Simulation summary

Calculations on gold at an interstitial site in Ga1 In1 O4 Zn1 in R3m, No. 160 (dopant-favourable growth limit, μ_Au − μ_Au(elemental) = 0 eV) with r2SCAN with HSE06 band edges + a hydrogenic model with r2SCAN's band mass (remark: a lower state may be missing; not checked against measurements) yield an energy of formation for net charge 0 with the electron chemical potential at the VBM of 4.51 eV.
With r2SCAN with HSE06 band edges, we obtain for a substitutional cobalt impurity at the lead site in orthorhombic PbZrO₃ (Wyckoff 4g site, 4 O neighbours at a mean 2.50 Å, under the growth conditions most favourable to it, Δμ_Co = 0 eV, Δμ_Pb = -0.06 eV) (remark: not checked against measurements) an energy of formation for net charge -2 with the electron chemical potential at the VBM of 7.12 eV, an energy of formation for net charge -3 with the electron chemical potential at the VBM of 10.53 eV and a defect formation energy at mid-gap of 1.41 eV.
With hybrid DFT (HSE06), we obtain for ruthenium at an interstitial site in alpha-quartz GeO₂ (using elemental reference phases for the atomic chemical potentials) (remark: a lower state may be missing; a hybrid suits this metal reservoir poorly; not checked against measurements) an energy of formation for net charge +1 with the electron chemical potential at the VBM of 0.74 eV.
Calculations on Bi on Li's site in ferroelectric LiTaO3 in R3c (in the growth that favours it most, with chemical potentials relative to the elements of 0 eV for Bi and -2.63 eV for Li) with r2SCAN with HSE06 band edges (remark: an unsure finite-size correction; not checked against measurements) yield an energy of formation for net charge +4 with the electron chemical potential at the VBM of -8.44 eV.
Calculations on a substitutional iridium impurity at the yttrium site in cubic Y₂O₃ (at the 8a Wyckoff position, CN = 6 (O), d_avg = 2.28 Å, growth conditions most favourable for incorporation, Δμ(Ir) = 0 eV, Δμ(Y) = -7.44 eV, zero = pure element) with r2SCAN with HSE06 band edges (remark: an unsure finite-size correction; not checked against measurements) yield an energy of formation for net charge -4 with the electron chemical potential at the VBM of 19.97 eV.
With r2SCAN+rVV10 with HSE06 band edges, we obtain for interstitial Ti in Ge4Se3S in P-1 (an ordered alloy, with chemical potentials relative to the elements of 0 eV for Ti) (remark: a lower state may be missing; not checked against measurements) an energy of formation for net charge +4 with the electron chemical potential at the VBM of -1.70 eV, an energy of formation for net charge +3 with the electron chemical potential at the VBM of -1.65 eV, an energy of formation for net charge +2 with the electron chemical potential at the VBM of -1.19 eV, an energy of formation for net charge +1 with the electron chemical potential at the VBM of -0.27 eV, an energy of formation for net charge 0 with the electron chemical potential at the VBM of 0.56 eV and an energy of formation for net charge -1 with the electron chemical potential at the VBM of 1.66 eV.
Calculations on La on Mg's site in MgZnSe2 in P-4m2 (an ordered alloy, in the growth that favours it most, with chemical potentials relative to the elements of -3.4 eV for La and -1.3 eV for Mg) with r2SCAN+rVV10 with HSE06 band edges + a hydrogenic model with r2SCAN's band mass (remark: not checked against measurements) yield an energy of formation for net charge 0 with the electron chemical potential at the VBM of 2.79 eV.
Calculations on a substitutional copper impurity at the niobium site in ferroelectric LiNbO₃ (using elemental reference phases for the atomic chemical potentials) with hybrid DFT (HSE06) (remark: a hybrid suits this metal reservoir poorly; not checked against measurements) yield an energy of formation for net charge -4 with the electron chemical potential at the VBM of 21.65 eV.
Calculations on interstitial P in rhombohedral BaTiO3 in R3m (in the growth that favours it most, with chemical potentials relative to the elements of -0.31 eV for P) with r2SCAN with HSE06 band edges + a polaron self-interaction correction (remark: a lower state may be missing; not checked against measurements) yield an energy of formation for net charge +2 with the electron chemical potential at the VBM of -0.97 eV.
With r2SCAN with HSE06 band edges, we obtain for lithium at an interstitial site in ordered Ga₀.₈₇₅Al₀.₁₂₅As in F4̄3m, No. 216 (alloy with ordered site occupancies, growth conditions best suited to forming the defect, μ_Li − μ_Li(elemental) = -0.87 eV) (remark: a lower state may be missing; not checked against measurements) an energy of formation for net charge +1 with the electron chemical potential at the VBM of -0.29 eV and a defect formation energy at mid-gap of 0.45 eV.
With r2SCAN+rVV10 with HSE06 band edges + a hydrogenic model with r2SCAN's band mass, we obtain for aluminum at an interstitial site in rock-salt PbSe in Fm3̄m, No. 225 (μ_Al = 0 eV referenced to elemental Al) (remark: a lower state may be missing; not checked against measurements) an energy of formation for net charge +2 with the electron chemical potential at the VBM of -0.16 eV, an energy of formation for net charge +1 with the electron chemical potential at the VBM of 0.55 eV and an energy of formation for net charge 0 with the electron chemical potential at the VBM of 1.27 eV.
With r2SCAN+rVV10 with HSE06 band edges, we obtain for lithium at an interstitial site in 3R-MoS₂ (dopant-favourable growth limit, μ_Li − μ_Li(elemental) = -1.65 eV) (remark: a lower state may be missing; not checked against measurements) an energy of formation for net charge +1 with the electron chemical potential at the VBM of -0.35 eV and a defect formation energy at mid-gap of 0.37 eV.
Calculations on chlorine at an interstitial site in ordered Ga₀.₂₅Al₀.₇₅P in P4̄3m, No. 215 (alloy with ordered site occupancies, growth conditions best suited to forming the defect, μ_Cl − μ_Cl(elemental) = -1.88 eV) with r2SCAN with HSE06 band edges (remark: a lower state may be missing; not checked against measurements) yield an energy of formation for net charge +1 with the electron chemical potential at the VBM of 2.92 eV, an energy of formation for net charge -1 with the electron chemical potential at the VBM of 5.69 eV and a defect formation energy at mid-gap of 4.07 eV.
With r2SCAN+rVV10 with HSE06 band edges + a hydrogenic model with r2SCAN's band mass, we obtain for a substitutional phosphorus impurity at the tellurium site in Bi3 Sb1 Te6 in R3̄m, No. 166 (site 6c of an ordered alloy, 3 Bi neighbours, ⟨d⟩ = 3.07 Å, most favourable growth regime, elemental-referenced chemical potentials of 0 eV (P) and -0.22 eV (Te)) (remark: not checked against measurements) an energy of formation for net charge 0 with the electron chemical potential at the VBM of 1.17 eV.
With r2SCAN with HSE06 band edges, we obtain for interstitial C in InAl3P4 in P-43m (an ordered alloy, in the growth that favours it most, with chemical potentials relative to the elements of 0 eV for C) (remark: a lower state may be missing; not checked against measurements) an energy of formation for net charge +2 with the electron chemical potential at the VBM of 2.68 eV, an energy of formation for net charge +1 with the electron chemical potential at the VBM of 2.92 eV, an energy of formation for net charge 0 with the electron chemical potential at the VBM of 4.35 eV, an energy of formation for net charge -1 with the electron chemical potential at the VBM of 5.99 eV, an energy of formation for net charge -2 with the electron chemical potential at the VBM of 8.54 eV and a defect formation energy at mid-gap of 4.12 eV.
With r2SCAN+rVV10 with HSE06 band edges, we obtain for tungsten at an interstitial site in ordered AlSb₀.₇₅As₀.₂₅ in P4̄3m, No. 215 (alloy with ordered site occupancies, growth conditions best suited to forming the defect, μ_W − μ_W(elemental) = 0 eV) (remark: a lower state may be missing; the defect may not keep this charge in a larger cell; not checked against measurements) an energy of formation for net charge -1 with the electron chemical potential at the VBM of 5.65 eV.